an extra B atom in amorphous Ti42Si8N50, in one cell, at the highest saddle of the easiest endless path, with nearby atoms N 1.39, Si 1.90, Si 2.14, Ti 2.15 Å away, without zero-point energy; RPBE on rescaled r²SCAN geometries (remark: not checked against measurements; the glass itself settled at a site, which makes this unsure; a cell of the glass isn't fully settled; the settled glass's own saddles weren't calculated, which makes the barrier unsure; for H in metallic glasses such barriers are mostly above the measured ones; a learned potential made the glass); energy barrier to diffusion E_diff: 2.95 eV
manganese at the symmetric [-111] tilt boundary Σ7 (321) of fcc copper, dopant on Cu site, 1.05 dopant atoms/nm²; r²SCAN + Landauer transport (remark: this method missed its lab check on pure metals' clean boundaries; the functionals differ widely on the added resistance; what a magnetic solute adds depends strongly on the functional; may not be converged); ΔRA relative to the clean boundary: 0.005 fΩ m²; RA: 0.161 fΩ m²; mean electron reflection probability: 15.6 %; areal Landauer conductance: 0.9663 ×10¹⁵ S/m²
amorphous indium zinc oxide with an atomic In:Zn ratio of 1:2, O atom (bonded to 2 In and 2 Zn; 2.76 Å from the defect) at an O vacancy with two H 4.3 Å away (charge 0; as two H on metals; the missing O was bonded to 4 In; the metals nearest to the vacant site are In at 2.2 Å, In at 2.7 Å, In at 2.7 Å, In at 2.9 Å and Zn at 3.0 Å); r2SCAN (remark: not checked against measurements; a learned potential made the glass; includes a lasting rearrangement of the glass; with the core hole its sign may differ); O 1s BE shift (initial state only) vs. mean O BE of the defect-free film: -0.07 eV; O 1s BE shift (initial state only, same atom, defective minus pristine): -0.16 eV
free-standing (010) slab of antipolar orthorhombic (Pbca) Hf0.5Zr0.5O2 with 6 cation layers, top and bottom each with 2 NH instead of O per 51 Å² cell, alternating atomic layers of Hf and Zr, (hkl) in the 10.0 × 5.2 × 5.1 Å setting; r²SCAN+rVV10 (remark: the same calculation in HSE06 missed its lab check; sensitive to the arrangement of H; the k-mesh can miss a band edge); E_vac − E_VBM(bulk) on the side with the higher vacuum level: 7.89 eV; ionization energy from the bulk VBM at the surface with the lower vacuum level: 7.73 eV
bare β-Mo2N(001), ordered monolayer of the phosphonic acid C6H7O3P (R-PO(OH)2 → RPO3H* + ½ H2, R = phenyl), 3.69 molecules per nm², 2 per cell; rev-vdW-DF2 (remark: r2SCAN+rVV10's magnetism here may be an artefact; protons moved, so the layer isn't quite the equation's product); average number of bonds formed with the substrate: 3 per molecule; average distance from the adsorbate's O to the surface Mo atoms it is bonded to: 2.17 Å
Ni (Fm-3m), freestanding 0.49-nm-thick (110)-oriented thin film, 4-layer slab; RPBE on rescaled PBEsol geometries; highest atom-resolved magnetic moment: 0.77 μ_B; lowest site magnetic moment (largest moment taken as positive): 0.68 μ_B; sum of local magnetic moments per 4-atom cell: 2.90 μ_B
adsorbate-free Ru(0001), band of the umbrella of CH3 bonded to C (2 modes per cell) at the reacting site after the step AlMe2(OiPr) → AlMe(OiPr)* + Me*, computational cell 1.0 nm² in area; PBEsol (remark: not checked against measurements; the product may have lower forms); infrared intensity per cell for polarization perpendicular to the surface: 11 km/mol
oxygen vacancy with incorporated nitrogen near the interface between amorphous HfO2 and the amorphous Al2O3 beneath it, depth in a-Al2O3 = 0.1 Å, relative to interface 1; TASK (remark: one site in one model; the glass itself may hold the carrier; the defect moves or rebonds away from this site; includes a wider rearrangement of the stack; an unsure charge correction; its depth differs with its charge; the same calculation in HSE06 missed its lab check); ε(+4/+2) − E_VBM, a-HfO2: 0.58 eV
OH/H-terminated AlN(10-10) (one OH per surface Al, one H per surface N), etch step *Al + *OH + HCl(g) + H2O(g) → *Al-Cl + H2O(g) + H2O(g) (HCl turning OH into H2O, with H2O as the proton's relay), simulation box with 0.93 nm² in-plane area; RPBE//r²SCAN+rVV10 (remark: not checked against measurements; the surface is metastable, as it has a lower form); co-adsorption energy of the two reactant molecules (negative if bound): -0.21 eV; ΔE_rxn with reactants and products at infinite separation: -0.09 eV; final-state energy relative to the separated reactants (products still adsorbed): -0.29 eV; energy required to desorb both gaseous products: 0.20 eV
MoO2Cl2 on an unpassivated rutile GeO2(110) surface, molecular adsorption, coverage 0.93 nm⁻²; r²SCAN+rVV10 (remark: not checked against measurements; depends on the slab's thickness); E_ad (negative values indicate attraction to the surface): -1.66 eV
α-GaN, defect pair of substitutional manganese on the gallium site and a lithium interstitial defect, charge +1, spin 2, about C1 symmetry, nucleus: Ga with 4 N at 1.94 to 1.96 Å, 3.14 Å from the atom with the most spin; HSE06; C_Q(⁶⁹Ga): 7.05 MHz; η: 0.22; atomic spin population (Voronoi partitioning): 0.008 electrons; integrated s spin density inside the atomic PAW sphere: 0.003 electrons; atomic p spin population ρ_p (PAW sphere): 0.004 electrons; N_d↑ − N_d↓ in the atom's PAW sphere: 0.001 electrons
Ge-I, gold at a substitutional site, at the measured lattice, charge -2, spin 1/2, about Cs symmetry, nucleus: Ge with 4 Ge at 2.45 to 2.46 Å, 7.94 Å from the atom with the most spin, mean of 2 alike; HSE06 (remark: sensitive to the k-mesh); atomic spin population (Voronoi partitioning): 0.024 electrons; integrated s spin density inside the atomic PAW sphere: 0.003 electrons; atomic p spin population ρ_p (PAW sphere): 0.013 electrons; N_d↑ − N_d↓ in the atom's PAW sphere: 0.001 electrons